Calculated properties

When HfZrTaS6 (space group Cm) is calculated with HSE06+D3(BJ), the calculated energy band gap is 0.00 eV.
When a (010) slab of orthorhombic Mg$_{8}$Ag$_{2}$In (space group No. 44) (14.2-Å-thick slab) is calculated with HISS, the work function is 3.63 eV.
When a Ga dopant on a C site in rhombohedral MgSnC$_{2}$O$_{6}$ (space group No. 148) (site fraction 1/14) is calculated with AK13, the net spin magnetic moment per cell is 1 μ_B and the maximum local spin moment is 0.139 μ_B.
When a (001) slab of tetragonal Ti$_{2}$Nb (space group No. 139) (17.5-Å-thick slab) is calculated with r²SCAN, the D(E) averaged from about 0.2 eV below to about 0.2 eV above E$_{F}$ is 1.663 states/eV per atom.
We ran AM05 on a Pb dopant on an Al site in Rh2O3(II)-type Al$_{2}$O$_{3}$ (site fraction 1/16) and found that its net spin magnetic moment per cell is 0.926 μ_B and its maximum local spin moment is 0.267 μ_B.
We ran r²SCAN on monoclinic Al$_{4}$Te$_{3}$S$_{3}$ (space group No. 8) and found that its ΔH$_{f}$ is -0.91 eV per atom.
When a neutral H interstitial in tetragonal ScZn$_{2}$Ge (space group No. 123) (32-atom supercell, referenced to the pure elements) is calculated with LDA (remark: doubtful: it includes the strain energy of another functional's geometry), the formation energy is -0.12 eV.
When orthorhombic Ra$_{2}$ZnBi$_{2}$ (space group No. 72) is calculated with GGA-PBEsol, the ΔH$_{f}$ is -0.67 eV per atom.
We ran HSE on a (100) slab of tetragonal MgPd$_{5}$Zn$_{2}$ (space group No. 139) (6.1-Å-thick slab) and found that its calculated energy band gap is 0.00 eV.
When a Zn dopant on a Cu site in tetragonal CaY$_{2}$Cu (space group No. 123) (site fraction 1/8) is calculated with HSE, the D(E) averaged from about 0.4 eV below to about 0.4 eV above E$_{F}$ is 0.766 states/eV per atom.
When trigonal Hf$_{6}$BGe$_{2}$ (space group No. 157) is calculated with r²SCAN, the lattice constant a is 7.276 angstrom and the unit-cell edge length c is 3.573 angstrom.
We ran GGA-PBEsol on the neutral Sr vacancy (site 2 of 3) in monoclinic Sr$_{9}$CaSi$_{6}$ (space group No. 12) (32-atom supercell) and found that its D(E) averaged from about 0.4 eV below to about 0.4 eV above E$_{F}$ is 0.640 states/eV per atom.
We ran GGA-PBEsol on a (100) slab of tetragonal Rb$_{2}$AgBiCl$_{6}$ (space group No. 87) (3.7-Å-thick slab) and found that its VBM depth below vacuum is 5.28 eV.
We ran LDA on a neutral H interstitial in monoclinic NbWMo$_{2}$Se$_{8}$ (space group No. 8) (24-atom supercell) and found that its D(E) averaged from about 0.4 eV below to about 0.4 eV above E$_{F}$ is 0.358 states/eV per atom.
We ran HSE on a (11$\bar{2}$0) slab of rhombohedral Co$_{2}$Pd$_{2}$Ni (space group No. 160) (5.2-Å-thick slab) (remark: doubtful: the run may have ended in a false, metastable or unconverged electronic or spin state) and found that its D(E) averaged from about 0.2 eV below to about 0.2 eV above E$_{F}$ is 0.261 states/eV per atom, its spin polarisation of the electronic states near the Fermi level is -3.81 % and its maximum local spin moment is 2.241 μ_B.
We ran revTPSS on rhombohedral Zr$_{3}$Nb$_{3}$Au$_{2}$ (space group No. 155) (remark: doubtful: it includes the strain energy of another functional's geometry) and found that its Nb$_{3}$Au–Zr$_{3}$Au mixing energy (Pm$\bar{3}$n endmembers as reference) is -30.63 meV per atom.
When a Co dopant on a Ni site (site 4 of 5) in monoclinic PtNi$_{7}$Ge$_{8}$ (space group No. 8) (site fraction 1/14) is calculated with r²SCAN, the lattice constant a is 10.74 angstrom, the unit-cell edge length b is 6.927 angstrom, the unit-cell edge length c is 5.880 angstrom, the average bond length at the dopant site (10 nearest neighbors) is 2.569 angstrom and the change in cell volume per atom is -0.301 %.
We ran r²SCAN on tetragonal Pb$_{3}$GeTe$_{12}$ (space group No. 139) (remark: doubtful: the cell and its end members may not have kept one structure) and found that its PbTe$_{3}$–GeTe$_{3}$ mixing energy (P4/mmm endmembers as reference) is 1.885 meV per atom.
We ran HSEsol on a (010) slab of orthorhombic FeNi$_{5}$ (space group No. 65) (15.6-Å-thick slab) (remark: doubtful) and found that its work function is 4.25 eV.
We ran HSE on trigonal TiNbCAs (space group No. 164) and found that its calculated energy band gap is 0.00 eV.
When cubic NbO (space group No. 221) is calculated with r²SCAN, the D(E) averaged from about 0.4 eV below to about 0.4 eV above E$_{F}$ is 0.371 states/eV per atom.
When a (11$\bar{2}$0) slab of rhombohedral MgSc$_{2}$Au$_{4}$In (space group No. 166) (9.4-Å-thick slab) is calculated with HSE, the work function is 3.98 eV.
When a Cd dopant on an Au site in cubic HfAuIn (space group No. 216) (site fraction 1/16) is calculated with WC (remark: doubtful: it includes the strain energy of another functional's geometry), the substitutional energy is 2.06 eV.
When cubic BaNiSb (space group No. 198) is calculated with MACE-MPA-0 (machine-learned potential), the lowest zone-center optical phonon frequency (negative if imaginary) is 39.28 1/cm.
When a neutral As-on-In antisite (site 4 of 4) in In6PAs5 (space group R3) (48-atom cell) is calculated with LDA, the net spin magnetic moment per cell is 0.000 μ_B and the maximum local spin moment is 0.000 μ_B.
When Ge5Si7 (space group P-4m2) is calculated with r²SCAN, the lattice constant a is 3.912 angstrom and the unit-cell edge length c is 16.55 angstrom.
We ran r²SCAN on a neutral V vacancy (site 1 of 4) in HfV8Mo3 (space group P3m1) (36-atom cell) and found that its average outward movement of the atoms coordinating the defect site is -0.160 angstrom and its maximum displacement of a host atom from its unrelaxed position is 0.177 angstrom.
When a neutral O vacancy (site 2 of 2) in Ca2ZnO3 (space group Immm) (30-atom cell) is calculated with HSE, the calculated widest gap in the density of states around E$_{F}$ is 2.681 eV and the calculated E$_{gap}$ (HOMO-LUMO) is 2.681 eV.
When Bi substituting for Se in KLi2SbSe4 (space group I-42m) (1 in 16) is calculated with DD-RSH-CAM (remark: doubtful), the net spin magnetic moment per cell is 1 μ_B.
In experiments on In2Te (phase not stated), the formation enthalpy is -19.1 kcal/mol (298 K). We ran HSE on monoclinic In$_{2}$Te (space group No. 12) (remark: doubtful: it includes the strain energy of another functional's geometry) and found that its ΔH$_{f}$ is -0.17 eV per atom.
When ScInZnSe3 (space group Cmcm) is calculated with HISS, the calculated energy band gap is 2.07 eV.
We ran r²SCAN on a (110) slab of K$_{2}$NiO$_{2}$ (thickness: approx. 11 Å) and found that its VBM depth below vacuum is 4.30 eV.